HSE run on regular Si-Si bond with added H and OH near the interface of SiO2 on Si0.75Ge0.25(001) strained to Si, 1.6 Å deep in Si₀.₇₅Ge₀.₂₅, measured from interface 1 (remark: one site in one model; a lower structure may be missing; its depth differs with its charge; not checked against measurements) finished: binding energy (positive if bound) relative to a free H atom and a free OH radical (charge +2 before and after) = 6.09 eV, binding energy (positive if bound) relative to a free H atom and a free OH radical (charge +1 before and after) = 5.81 eV, binding energy (positive if bound) relative to a free H atom and a free OH radical (charge 0 before and after) = 5.30 eV, binding energy (positive if bound) relative to a free H atom and a free OH radical (Fermi level at the VBM of Si0.75Ge0.25) = 5.30 eV, binding energy (positive if bound) relative to a free H atom and a free OH radical (Fermi level at mid-gap of Si0.75Ge0.25) = 5.30 eV, binding energy (positive if bound) relative to a free H atom and a free OH radical (Fermi level at the CBM of Si0.75Ge0.25) = 5.30 eV
r²SCAN run on AlOs in Pm-3m, suspended 1.17 nm diameter [100]-oriented nanowire, 24 atoms/cell, cell formula Al₁₂Os₁₂ (remark: not checked against measurements; magnetic here, unlike the bulk, perhaps spuriously) finished: excess energy with respect to bulk at 0 K = 0.833 eV/atom, surface excess energy based on nominal area at 0 K = 2.90 J/m²
DD-r²SCAN run on monoclinic HfO2 in P21/c, N on O's site next to Ta on Hf's site, on the O site with 3 Hf neighbours at a mean 2.08 Å, net spin 1 μB at charge +3 and 0 μB at charge +2, in a metastable form at charge +3 (remark: one charge is never the lowest (negative U); the pair isn't bound at some charges; such barriers missed their lab check, and real ones can be far lower) finished: non-radiative electron-capture barrier by Marcus theory, starting from charge state +3 = 2.13 eV
optB88-vdW//rev-vdW-DF2 run on SiCl₂SiCl₃ on the Si-terminated tetragonal WSi₂(112) surface at an initial N coverage of 4.8 atoms/nm², simulation cell of 1.24 nm² in the surface plane (remark: the same calculation in rev-vdW-DF2 missed its lab check on clean surfaces; the surface itself rearranges; the layer rearranges into a lower form than its reference) finished: energy of formation from HCl(g), SiH₄(g) and H₂(g) = -5.50 eV
GGA-PBEsol run on α-cristobalite SiO₂(101) surface with 4.9 single silanol groups per nm², band of the C-C stretch of CH3 bonded to C (mixed with the symmetric N-C stretch of CH2 bonded to C and N; rock of CH3 bonded to C; the higher in wavenumber of 2 such; 5 modes per cell) at the reacting site after the step O-H* + Hf(NEt2)4 → O-Hf(NEt2)3* + HNEt2, lateral cell size 1.6 nm² (remark: the product may have lower forms) finished: mean internuclear distance r of the bonds taking part in the stretch = 1.521 Å
r²SCAN run on elemental silicon (Si), gold–sodium defect pair (Au_{Si}–Naᵢ), total magnetic moment 1 μB for q = +1 and 0 μB for q = 0 (remark: the spin is unsure; from an extrapolated curve; such values missed their lab check) finished: relaxation energy in charge state +1, from the equilibrium geometry of charge state 0 = 0.10 eV, Huang–Rhys factor for lattice relaxation after the charge-state change 0 → +1, evaluated in charge state +1 = 4.8
r²SCAN run on a-In-Ga-O (cation ratio In:Ga = 1:1), Ga atom (bonded to 4 O; 3.49 Å from the defect) at an O vacancy (charge +2; the missing O was bonded to 3 In and 1 Ga; nearest metals In at 2.0 Å, In at 2.1 Å, Ga at 2.3 Å, In at 2.5 Å and Ga at 3.3 Å) (remark: not checked against measurements; a learned potential made the glass; without the cell's charged background, about 0.2 eV higher per unit of positive charge; with the core hole its sign may differ) finished: Ga 1s binding energy shift without final-state effects, relative to the Ga average in the defect-free film = 0.13 eV, initial-state gallium 1s core-electron binding energy minus that of the same atom without the defect = 0.12 eV
HSE run on O_i near the a-Al₂O₃/a-In₃GaZn₂O₈ interface, d = 2.4 Å from interface 1 (a-In₃GaZn₂O₈ side), Ga_2O_1 neighbour shell at q = +2, Ga_2Zn_1 at q = -2 (remark: one site in one model; a metastable level; the glass itself may hold the carrier; not converged with the cell's size; its depth differs with its charge; this method missed its lab check) finished: thermodynamic charge-state transition energy (-1/-2) measured from the valence band top of amorphous In₃GaZn₂O₈ = 0.92 eV, E_C − E_t (-1/-2, a-In₃GaZn₂O₈) = 1.34 eV, thermodynamic charge-state transition energy (-1/-2) measured from the valence band top of amorphous Al₂O₃ = 0.77 eV, E_C − E_t (-1/-2, a-Al₂O₃) = 4.67 eV
GGA-PBEsol run on one Pt atom adsorbed on the Ir(111) slab with an applied equibiaxial tensile strain of 3% (remark: not checked against measurements) finished: adatom migration barrier for hopping in the most favourable direction = 0.331 eV
optB86b-vdW run on bilayer with PtSe₂ below and PtSSe above, AbC AcB stacking, PtSSe layered S-Pt-Se from the bottom, stacking written from the bottom layer up, anion sites capitalized, lattice mismatch fully accommodated by strain (remark: not checked against measurements) finished: valence-band maximum (VBM) vs. vacuum above the slab = -4.905 eV, CBM energy referenced to the top-surface vacuum level = -4.389 eV
B3LYP-D4/C-PCM run on the transition state in the aqueous cleavage of the Si-H bond of Si-H at a corner of a ten-atom cage cut from silicon and capped with H, as on a (111) face (a cluster model of silicon) by HF2⁻ with NH4⁺, 3 further explicit waters, etchant at 1 mol/L, its parts already together, direct path with no adduct; at this point: Si-F forms, Si-H breaks and H transfer finished: internuclear distance of the scissile Si–H bond to the leaving group = 1.726 Å, magnitude of the imaginary vibrational frequency = 434 cm⁻¹, Si···F distance for the bond being formed = 1.713 Å, bond angle between the attacking and departing groups = 81 degrees
r²SCAN+rVV10//rev-vdW-DF2 run on the reaction HCOOH* → CHOH* + O* on Ru(0001) precovered with 1.3 cod per nm², 1.59 nm² cell, cod: 1,5-cyclooctadiene (remark: the same calculation in rev-vdW-DF2 missed its lab check on clean surfaces' barriers; any barrier to entering the layer is left out) finished: TS energy vs. gas-phase reactant = -0.25 eV
r²SCAN run on In-Ga-Zn oxide (amorphous, 5:1:3 metal atomic ratio), Ga atom (bonded to 4 O; 3.57 Å from the defect) at an O vacancy with one H 2.5 Å away (charge -1; as H on metal; the missing O was bonded to 2 In, 1 Ga and 1 Zn; the metals nearest to the vacant site are In at 1.8 Å, In at 1.9 Å, In at 2.7 Å, In at 3.3 Å and Ga at 3.6 Å) (remark: such values missed their lab check; a learned potential made the glass; it may ionize in a larger cell; metals trap two of the electrons, and in HSE06 such forms are almost never as stable as charge +1) finished: NQCC C_Q for Ga-71 = 13.8 MHz, electric-field-gradient (EFG) asymmetry η = 0.62
HSE06 on r²SCAN geometries run on a-Ga-Zn-O (cation ratio Ga:Zn = 2:1), Ga atom (bonded to 4 O; 3.88 Å from the defect) at interstitial H (charge -1; as a hydroxyl; nearest metals Ga at 2.2 Å, Ga at 2.2 Å, Zn at 2.4 Å, Ga at 2.9 Å and Ga at 3.1 Å) (remark: such values missed their lab check; a learned potential made the glass; metals trap two of the electrons) finished: NQCC C_Q for Ga-71 = -12.3 MHz
r²SCAN ΔSCF on r²SCAN+rVV10 geometries run on clean GaN(10-10) slab, F atom (bonded to Mo; F-Mo 1.85 Å) of intact adsorbed MoF6, coverage 1.01 × 10¹⁴ cm⁻² (remark: not checked against measurements; less sure, as electrons probably drifted into a level that the hole pulls down) finished: F 1s core-level shift (CLS) from the line of F bound to Mo in gas-phase MoF₆ = -4.03 eV, core-hole screening part of the F 1s CLS relative to F bonded to Mo in an isolated MoF₆ molecule = -2.10 eV
GGA-PBEsol run on single W adatom on Cu(100) with Pd in a quarter of its top layer (remark: not checked against measurements; functionals disagree on its spin; the added element's arrangement is assumed) finished: adatom migration barrier for hopping in the most favourable direction = 0.973 eV, E_a for exchange with a surface atom = 0.353 eV
optB88-vdW//rev-vdW-DF2 run on Nb(CH₃)₃Cl₂* → Nb(CH₃)₂Cl₂* + CH₃* on Cl-precovered, Si-terminated NbSi₂(10-12) (7.8 Cl/nm²), simulation cell of 1.53 nm² in the surface plane (remark: the same calculation in rev-vdW-DF2 missed its lab check on clean surfaces' barriers; the surface itself rearranges; an adsorbed state may be short-lived; the layer has a lower arrangement that the search missed; DFT didn't follow the whole path) finished: E_TS − E_IS, with the adsorbed reactant as initial state = 0.72 eV
GGA-PBEsol run on AlN(10-10) with NH₂ and H coadsorbed one per site on all first-layer Al and N atoms respectively, band of the scissor of NH2 bonded to Al (the lower in wavenumber of 2 such; 2 modes per cell) at the reacting site after the step N-H* + N-Hf(NH2)3* → (N)2Hf(NH2)2* + NH3 (earlier: HfCl4 binds at N-H and loses Cl as HCl, then NH3 replaces the grafted group's Cl with NH2, releasing HCl (three times)), lateral cell size 0.9 nm² (remark: not checked against measurements; the product may have lower forms) finished: out-of-plane IR intensity per cell = 36 km/mol
TASK on r²SCAN geometries run on cubic In₂O₃ (space group Ia-3) in which Tl replaces 1.56% of the In atoms (4.8×10²⁰ cm⁻³), uncharged dopants in a regular array, each next to 6 oxygen atoms, r2SCAN lattice as before doping, point symmetry 2 at the dopant, SOC ignored (remark: not checked against measurements; another form is close in energy, and other methods may prefer it) finished: dopant-induced VB edge shift (host-core reference) = 0.004 eV, remaining spectral weight at the top of the valence band = 99 %, Tl share of the VB edge = 1.0 %, conduction-band shift ΔE_c relative to the undoped crystal, aligned at the host cores = -0.066 eV, band-unfolding weight of the CBM state = 98 %, thallium character of the conduction band edge = 4.1 %
HSE run on theta-aluminium oxide in C2/m, hafnium–vacancy defect pair (Hf_{Al}–V_{O}), charge 0, spin 1/2, on the Al site with 6 O at a mean 1.93 Å and the O site with 3 Al at a mean 1.79 Å, about Cs symmetry, nucleus: O with 3 Al at 1.79 to 2.03 Å and 1 Hf at 2.15 Å, 2.15 Å from the atom with the most spin, mean of 2 alike finished: isotropic ¹⁷O hyperfine constant A_iso = -0.67 MHz, uniaxial hyperfine constant b of the oxygen-17 nucleus (A∥ = a + 2b) = -2.17 MHz, oxygen-17 quadrupole coupling constant (QCC) = -1.32 MHz, EFG asymmetry (V_xx − V_yy)/V_zz = 0.70, net spin within the atom's Voronoi cell = 0.029 electrons, integrated p spin density inside the atomic PAW sphere = 0.005 electrons
HISS run on HfSiO4 in I41/amd, La on Hf's site, net spin 1 μB at charge 0 and 0 μB at charge -1 (remark: such values missed their lab check) finished: 0 K emission peak width (FWHM) for capture of a CBM electron by the 0 charge state = 0.65 eV
HSE06//r²SCAN+rVV10 run on pristine 4H-SiC(11-20) slab after HF adsorption at 0.9 per nm², lateral cell area of 1.07 nm² (remark: r2SCAN+rVV10 missed its lab check on level shifts) finished: modification-induced vacuum level shift, measured against the potential deep inside the slab = 0.06 eV
LC-ωPBE-D3(BJ)/SMD//B3LYP-D4 run on aqueous-phase reaction of H2O with SiH(SiH₃)₂-SiH₃ (Si cluster model) that breaks the Si-Si bond, 6 additional explicit water molecules, pure water, associative mechanism (remark: this method missed its lab check) finished: activation free energy at 25 °C (largest rise from the reactants or any earlier minimum) = 149.5 kJ/mol, log10 k (Eyring, per bond, k in s⁻¹, 25 °C, pure water) = -13.4
r²SCAN run on beta-gallia, hafnium–vacancy defect pair (Hf_{Ga}–V_{Ga}), on Ga bonded to 4 O at 1.84 Å on average and Ga bonded to 4 O at 1.84 Å on average, magnetization 1 μB per cell at charge -1 and 0 μB per cell at charge -2, not the lowest-energy form at charge -2 (remark: it has rearranged away from the named sites; one charge is never the lowest (negative U)) finished: configuration-coordinate difference ΔQ between the q = -1 and q = -2 equilibrium geometries = 2.54 amu^½ Å, largest atomic displacement between the -1 and -2 charge states = 0.17 Å